DFT results

Meep, on r²SCAN+rVV10 run on inverse perovskite Ba3PbO (space group Pm-3m) finished: wire-grid extinction ratio at 248 nm = 15.7 dB, wire-grid transmittance at 248 nm = 40 %
an index that was given by hand run on CrV2S4 (space group C2/m), gap: HSE06, wavelength: 248, period: 100, width: 30, height: 150 (remark: with an index that was given by hand) finished: wire-grid extinction ratio at 248 nm = 28.3 dB, wire-grid transmittance at 248 nm = 45 %, film's refractive index n at 248 nm = 1.98, film's extinction coefficient k at 248 nm = 2.19
Meep, on r²SCAN+rVV10 run on SeSn3Te2 (space group P-3m1) finished: wire-grid extinction ratio at 248 nm = 11.5 dB, wire-grid transmittance at 248 nm = 40 %
Meep, on r²SCAN with the gap of HSE06 run on GeTe (space group Pnma), gap: HSE06, wavelength: 248, period: 100, width: 30, height: 150 finished: wire-grid extinction ratio at 248 nm = 28.9 dB, wire-grid transmittance at 248 nm = 53 %
Meep, on r²SCAN with the gap of HSE06 run on trirutile-type NiO6Ta2 finished: wire-grid extinction ratio at 248 nm = 7.9 dB, wire-grid transmittance at 248 nm = 75 %
Meep, on r²SCAN run on plutonium nickel germanide PuNi2Ge2 (space group P4/nmm) finished: wire-grid extinction ratio at 248 nm = 32.8 dB, wire-grid transmittance at 248 nm = 45 %
Meep, on r²SCAN with the gap of HSE06 run on copper magnesium vanadium oxide CuMgVO4 (space group Cmcm) finished: wire-grid extinction ratio at 248 nm = 18.9 dB, wire-grid transmittance at 248 nm = 52 %
Meep, on r²SCAN+rVV10 run on tantalum manganese boride Ta2MnB2 (space group P4/mbm) finished: wire-grid extinction ratio at 248 nm = 34.6 dB, wire-grid transmittance at 248 nm = 45 %
Meep, on r²SCAN+U run on crednerite CuMnO2, gap: own, wavelength: 248, period: 100, width: 30, height: 150 finished: wire-grid extinction ratio at 248 nm = 32.2 dB, wire-grid transmittance at 248 nm = 45 %
Meep, on r²SCAN run on NOTi6 (space group P-31c) finished: wire-grid extinction ratio at 248 nm = 26.0 dB, wire-grid transmittance at 248 nm = 48 %
Meep, on r²SCAN with the gap of HSE06 run on magnesium vanadium oxide MgVO3 (space group Cmcm) finished: wire-grid extinction ratio at 248 nm = 2.6 dB, wire-grid transmittance at 248 nm = 84 %
Meep, on r²SCAN+rVV10 run on Sr3Al2Sn2 (space group Immm) finished: wire-grid extinction ratio at 248 nm = 18.6 dB, wire-grid transmittance at 248 nm = 43 %
Meep, on r²SCAN+U run on CuCo2O4 (space group I41/amd), gap: own, wavelength: 248, period: 100, width: 30, height: 150 finished: wire-grid extinction ratio at 248 nm = 23.6 dB, wire-grid transmittance at 248 nm = 46 %
Meep, on r²SCAN run on Heusler InMnPd2 finished: wire-grid extinction ratio at 248 nm = 23.3 dB, wire-grid transmittance at 248 nm = 44 %
Meep, on r²SCAN run on TiFeCo2 (space group Fm-3m) finished: wire-grid extinction ratio at 248 nm = 24.5 dB, wire-grid transmittance at 248 nm = 57 %
Meep, on r²SCAN run on Lu2Ru2O7 (space group Fd-3m), gap: own, wavelength: 248, period: 100, width: 30, height: 150 finished: wire-grid extinction ratio at 248 nm = 18.3 dB, wire-grid transmittance at 248 nm = 55 %
Meep, on r²SCAN run on 1T-TiS2 (space group P-3m1) finished: wire-grid extinction ratio at 248 nm = 32.4 dB, wire-grid transmittance at 248 nm = 46 %
Meep, on r²SCAN run on Fe6Ge2B (space group P-62m) finished: wire-grid extinction ratio at 248 nm = 33.8 dB, wire-grid transmittance at 248 nm = 44 %
Meep, on r²SCAN run on lanthanum silver silicide LaAg2Si2 (space group I4/mmm) finished: wire-grid extinction ratio at 248 nm = 29.4 dB, wire-grid transmittance at 248 nm = 45 %
Meep, on r²SCAN+U with the gap of HSE06 run on spinel CoFe2O4 (space group Fd-3m) finished: wire-grid extinction ratio at 248 nm = 32.3 dB, wire-grid transmittance at 248 nm = 45 %
Meep, on r²SCAN+rVV10 with the gap of HSE06 run on GeS2Sr2Te2 (space group P2_1/m) finished: wire-grid extinction ratio at 248 nm = 42.5 dB, wire-grid transmittance at 248 nm = 38 %
Meep, on r²SCAN run on copper magnesium iridium oxide CuMg2IrO6 (space group P2_1/c) finished: wire-grid extinction ratio at 248 nm = 10.3 dB, wire-grid transmittance at 248 nm = 63 %
Meep, on r²SCAN run on Sc4Ag3Ga intermetallic (space group Im-3m) finished: wire-grid extinction ratio at 248 nm = 31.4 dB, wire-grid transmittance at 248 nm = 44 %
Meep, on r²SCAN run on SnV6O12 (space group R-3) finished: wire-grid extinction ratio at 248 nm = 23.6 dB, wire-grid transmittance at 248 nm = 47 %